Computed values

We ran vdW-DF3-opt1 on monoclinic Ti4Al7Ge [C2, No. 5] (middle pair) and found that its density of states N(E) averaged over approximately EF ± 0.4 eV is 0.502 states/eV per atom.

When V_Zn^0 (next to 4 Pt and 4 Zn) in orthorhombic La2Pt5Zn5 [Pmmm, No. 47] (24-atom cell) is calculated with HSE06, the density of states N(E) averaged over approximately EF ± 0.4 eV is 0.366 states/eV per atom.

We ran PBEsol on orthorhombic FeZn2Al4Ga2 [Amm2, No. 38] and found that its density of states N(E) averaged over approximately EF ± 0.4 eV is 0.457 states/eV per atom.

When NiAl3 [Pnma] is calculated with optB88-vdW, the density of states N(E) averaged over approximately EF ± 0.4 eV is 0.288 states/eV per atom.

When V_Ba^0 (next to 4 Ba and 4 Ca) in cubic ordered Ba0.75Ca0.25 [Fm-3m, No. 225] (32-atom cell) is calculated with r2SCAN, the density of states N(E) averaged over approximately EF ± 0.4 eV is 1.504 states/eV per atom.

When Sn_In (9-fold site) in tetragonal LaPtIn3 [I4mm, No. 107] (1 in 15) is calculated with HSE12s, the density of states N(E) averaged over approximately EF ± 0.4 eV is 0.370 states/eV per atom.

We ran PBEsol+D3(BJ)-ATM on a neutral Rh vacancy (next to 3 Sn and 6 U) in URhSn [P-62m] (27-atom cell) and found that its density of states N(E) averaged over approximately EF ± 0.4 eV is 1.999 states/eV per atom, its spin polarisation in the vicinity of the Fermi level is 77.04 %, its M_tot per cell is 19.9 μ_B and its largest local spin magnetic moment μ_spin is 1.987 μ_B.

When O_N (next to 3 Nb and 3 Ti) in monoclinic Ti2Nb2CN3 [C2/m, No. 12] (8.33% O) is calculated with r2SCAN, the density of states N(E) averaged over approximately EF ± 0.4 eV is 0.327 states/eV per atom.

When a neutral B interstitial in BaSi6 [Cmcm] (28-atom cell) is calculated with r²SCAN+SOC, the density of states N(E) averaged over approximately EF ± 0.4 eV is 0.304 states/eV per atom.

We ran mBEEF on orthorhombic MgHf2In3 [Cmmm, No. 65] and found that its density of states N(E) averaged over approximately EF ± 0.4 eV is 0.373 states/eV per atom.

We ran HISS on O_i^0 in orthorhombic RuRh3Al4 [Pmmm, No. 47] (32-atom cell) and found that its density of states N(E) averaged over approximately EF ± 0.4 eV is 0.169 states/eV per atom.

As measured, Fe5Si3 (P63/mcm) has an ordered moment of 1.55 μB (D8_8 (Mn5Si3 type), for Fe, 0 K, 6g site). When hexagonal Fe5Si3 [P63/mcm, No. 193] is calculated with HISS, the density of states N(E) averaged over approximately EF ± 0.4 eV is 0.191 states/eV per atom, the spin polarisation in the vicinity of the Fermi level is -9.72 % and the largest local spin magnetic moment μ_spin is 2.623 μ_B.